[r²SCAN] CuNpSe2 (P21/c, #14): effective density of valence states at 300 K = 5.9e+19 per cm³, distance to the next valence band of its spin = 0.08 eV, distance to the valence top of the other spin = 0.52 eV
[r²SCAN] Nb3Ir4Zn (P4/mmm): formation energy = -0.5 eV per atom
[r²SCAN] NbPd9Sb2 (P4/mmm, #123): interband ε2 (0.5 eV) = 58, interband ε2 (0.75 eV) = 45, interband ε2 (1 eV) = 43, interband ε2 (1.25 eV) = 38, interband ε2 (1.5 eV) = 35, interband ε2 (2 eV) = 30
[r²SCAN] LaNi2GeAs (P4/nmm, #129): states at the Fermi level per eV per atom of its element (La 5d) = 0.40, states at the Fermi level per eV per atom of its element (La 4f) = 0.092, states at the Fermi level per eV per atom of its element (Ni 3d) = 0.56, states at the Fermi level per eV per atom of its element (Ge 4s) = 0.067, states at the Fermi level per eV per atom of its element (Ge 4p) = 0.23, states at the Fermi level per eV per atom of its element (As 4s) = 0.023